Computed values

The reaction Ru(tmm)(CO)3 → C7H5O3Ru* + H* (by C-H scission; Ru(tmm)(CO)3 = tricarbonyl(trimethylenemethane)ruthenium) at a full inhibitor layer of acetylacetone (enol) (bound by Hacac → C5H7O2* + ½ H2; 3.3 per nm²), less one molecule per cell, on Mo(110) (clean surface) (lateral cell area 1.54 nm², under 10 Pa of gas) was studied in transition-state theory on r²SCAN+rVV10 (remark: not checked against measurements; with estimated vibrations), where its Arrhenius activation energy at 250 °C, relative to the adsorbed state equals 0.80 eV, its log10 of the first-order pre-exponential factor for reaction of the adsorbed species in s⁻¹ at 250 °C equals 13.1, its log10(k/s⁻¹) from the adsorbed state at 250 °C equals 5.4, its log10 of the reverse rate constant in s⁻¹ at 250 °C equals 1.6 and its log10 of the reactive sticking coefficient at 250 °C equals -6.7.
The reaction N-H* + MoCl5 → N-MoCl4* + HCl at a full inhibitor layer of 2,2,6,6-tetramethyl-3,5-heptanedione (enol) (bound by Hthd + NH2* → C11H19O2* + NH3; 1.7 per nm²) on non-crystalline Si3N4 with 4.3 surface NH2 and 4.3 surface NH per square nanometer (lateral cell area 1.16 nm², under 10 Pa of gas) was studied in transition-state theory on HSE06-D3(BJ)//r²SCAN+rVV10 (remark: not checked against measurements; a higher saddle may lie on the way; from a constrained structure, not a true saddle; its edge-sharing tetrahedra may be unusually reactive; its electronic state is in doubt; one patch of a glass that a learned potential made; the slab has a lower form; with estimated vibrations), where its Arrhenius activation energy at 400 °C, relative to the adsorbed state equals 1.48 eV and its log10(k/s⁻¹) from the adsorbed state at 400 °C equals -0.6.
Within transition-state theory on r²SCAN+rVV10, the reaction Ru(tmm)(CO)3 → Ru(tmm)(CO)2* + CO* (Ru(tmm)(CO)3 = tricarbonyl(trimethylenemethane)ruthenium) at a full inhibitor layer of butylamine (bound by BuNH2 → C4H10N* + ½ H2; 2.5 per nm²), less one molecule per cell, on bare Ru(0001) (1.57 nm² cell, gas at 10 Pa) (remark: not checked against measurements; with estimated vibrations) is found to have an Arrhenius activation energy at 250 °C, relative to the adsorbed state of 0.16 eV, a log10 of the first-order pre-exponential factor for reaction of the adsorbed species in s⁻¹ at 250 °C of 13.1, a log10(k/s⁻¹) from the adsorbed state at 250 °C of 11.5, a log10 of the reverse rate constant in s⁻¹ at 250 °C of 10.3 and a log₁₀ of the forward reaction rate per surface site (s⁻¹) at 250 °C, back reaction ignored of 4.2.
Within transition-state theory on optB88-vdW//r²SCAN+rVV10, the reaction O-H* + Ru(EtCp)2 → O-Ru(EtCp)* + EtCpH (Ru(EtCp)2 = bis(ethylcyclopentadienyl)ruthenium) at a full inhibitor layer of 2,2,6,6-tetramethyl-3,5-heptanedione (enol) (bound by Hthd + OH* → C11H19O2* + H2O; 1.4 per nm²) on a-SiO2 with a surface OH coverage of 4.1 per nm² (lateral cell area 1.45 nm², under 10 Pa of gas) (remark: not checked against measurements; one patch of a glass that a learned potential made; the reference layer relaxed to a lower form; the slab has a lower form; with estimated vibrations) is found to have an Arrhenius activation energy at 250 °C, relative to the adsorbed state of 3.11 eV, a log10(k/s⁻¹) from the adsorbed state at 250 °C of -18.8, a log10 of the reverse rate constant in s⁻¹ at 250 °C of 6.3, an Arrhenius activation energy for desorption of the gaseous product at 250 °C of 1.34 eV, a log10(k_des/s⁻¹) of the gaseous product at 250 °C of 4.8 and a log10 of the reactive sticking coefficient at 250 °C of -28.2.
Within transition-state theory on r²SCAN+rVV10, the reaction O-H* + HfCl4 → O-HfCl3* + HCl at a full inhibitor layer of ethanethiol (bound by EtSH + OH* → C2H5S* + H2O; 3.3 per nm²) on a-HfO2 with a surface OH coverage of 6.7 per nm² (lateral cell area 1.19 nm², under 10 Pa of gas) (remark: not checked against measurements; from a constrained structure, not a true saddle; one patch of a glass that a learned potential made; with estimated vibrations) is found to have an Arrhenius activation energy at 250 °C, relative to the adsorbed state of 0.63 eV, a log10 of the first-order pre-exponential factor for reaction of the adsorbed species in s⁻¹ at 250 °C of 13.1, a log10(k/s⁻¹) from the adsorbed state at 250 °C of 7.1 and a log10 of the reactive sticking coefficient at 250 °C of 0.0.
The reaction HfCl4 → HfCl3* + Cl* at a full inhibitor layer of (dimethylamino)trimethylsilane (bound by SiMe3(NMe2) → SiC5H14N* + ½ H2; 2.0 per nm²), less one molecule per cell, on W(110) (clean surface) (lateral cell area 1.48 nm², under 10 Pa of gas) was studied in transition-state theory on rev-vdW-DF2//r²SCAN+rVV10 (remark: not checked against measurements; with estimated vibrations), where its Arrhenius activation energy at 250 °C, relative to the adsorbed state equals 0.29 eV, its log10(k/s⁻¹) from the adsorbed state at 250 °C equals 10.3, its log10 of the reverse rate constant in s⁻¹ at 250 °C equals 12.0 and its log₁₀ of the forward reaction rate per surface site (s⁻¹) at 250 °C, back reaction ignored equals 4.1.
Within transition-state theory on HSE06-D3(BJ)//r²SCAN+rVV10, the reaction GeH4 → GeH3* + H* on bare Si(100), with buckled dimers (p(2×2)) (1.18 nm² cell, gas at 10 Pa) (remark: r2SCAN+rVV10 missed its lab check on sticking probabilities; a lower path may exist) is found to have an Arrhenius activation energy at 250 °C, relative to the adsorbed state of 0.38 eV, a log10(k/s⁻¹) from the adsorbed state at 250 °C of 8.7, a log10 of the reverse rate constant in s⁻¹ at 250 °C of -8.3 and a log10 of the reactive sticking coefficient at 250 °C of -1.2.
Within transition-state theory on ωB97M-V//r²SCAN+rVV10, the reaction O-H* + MoO2Cl2 → O-MoO2Cl* + HCl at a full inhibitor layer of methanesulfonic acid (bound by MeSO3H + OH* → CH3SO3* + H2O; 3.6 per nm²), less one molecule per cell, on amorphous Al2O3 with 7.2 OH per nm² (1.11 nm² cell, gas at 10 Pa) (remark: not checked against measurements; one patch of a glass that a learned potential made; the slab has a lower form; with estimated vibrations) is found to have an Arrhenius activation energy at 400 °C, relative to the adsorbed state of 1.36 eV, a log10(k/s⁻¹) from the adsorbed state at 400 °C of 3.1 and a log10 of the reactive sticking coefficient at 400 °C of -5.4.
The reaction O-[C3H9Si]* + MoCl5 → O-MoCl4* + [C3H9Si]Cl at a full inhibitor layer of (dimethylamino)trimethylsilane (bound by SiMe3(NMe2) + H* → SiC3H9* + C2H7N; 3.9 per nm²) on a-Ta2O5 with a surface OH coverage of 4.7 per nm² (lateral cell area 1.27 nm², under 10 Pa of gas) was studied in transition-state theory on optB88-vdW//r²SCAN+rVV10 (remark: not checked against measurements; a higher saddle may lie on the way; an unconfirmed saddle; one patch of a glass that a learned potential made; other bonds change too; the slab has a lower form; with estimated vibrations), where its Arrhenius activation energy at 400 °C, relative to the adsorbed state equals 2.98 eV, its log10(k/s⁻¹) from the adsorbed state at 400 °C equals -9.5, its log10 of the reverse rate constant in s⁻¹ at 400 °C equals 6.6 and its log10 of the reactive sticking coefficient at 400 °C equals -21.8.
The reaction RuO4 → RuO2* + O* + O* (in which further bonds part too) on clean TiN(100) surface (lateral cell area 1.16 nm², under 10 Pa of gas) was studied in transition-state theory on r²SCAN+rVV10 (remark: this method missed its lab check on sticking probabilities; a higher saddle may lie on the way; other bonds change too; the adsorbed molecule has a nearly broken bond), where its Arrhenius activation energy at 250 °C, relative to the adsorbed state equals 1.75 eV, its log10 of the first-order pre-exponential factor for reaction of the adsorbed species in s⁻¹ at 250 °C equals 12.9, its log10(k/s⁻¹) from the adsorbed state at 250 °C equals -4.0 and its log₁₀ of the forward reaction rate per surface site (s⁻¹) at 250 °C, back reaction ignored equals -4.0.
The reaction O-H* + MoO2Cl2 → O-MoO2Cl* + HCl at a full inhibitor layer of acetic acid (bound by AcOH + OH* → C2H3O2* + H2O; 4.1 per nm²), less one molecule per cell, on a-TiO2 with a surface OH coverage of 4.1 per nm² (lateral cell area 1.46 nm², under 10 Pa of gas) was studied in transition-state theory on ωB97M-V//r²SCAN+rVV10 (remark: not checked against measurements; one patch of a glass that a learned potential made; with estimated vibrations), where its Arrhenius activation energy at 400 °C, relative to the adsorbed state equals 0.84 eV, its log10(k/s⁻¹) from the adsorbed state at 400 °C equals 6.9, its log10 of the reverse rate constant in s⁻¹ at 400 °C equals 8.7 and its log10 of the reactive sticking coefficient at 400 °C equals -3.7.
The reaction O-H* + HfCl4 → O-HfCl3* + HCl at a full inhibitor layer of acetic acid (bound by AcOH + OH* → C2H3O2* + H2O; 3.4 per nm²) on amorphous WO3 slab with a surface OH density of 4.1 per nm², modeling the native oxide on tungsten (lateral cell area 1.46 nm², under 10 Pa of gas) was studied in transition-state theory on r²SCAN+rVV10 (remark: not checked against measurements; from a constrained structure, not a true saddle; one patch of a glass that a learned potential made; with estimated vibrations), where its Arrhenius activation energy at 250 °C, relative to the adsorbed state equals 1.61 eV, its log10 of the first-order pre-exponential factor for reaction of the adsorbed species in s⁻¹ at 250 °C equals 13.6, its log10(k/s⁻¹) from the adsorbed state at 250 °C equals -1.9, its log10 of the reverse rate constant in s⁻¹ at 250 °C equals 3.7 and its log10 of the reactive sticking coefficient at 250 °C equals -6.8.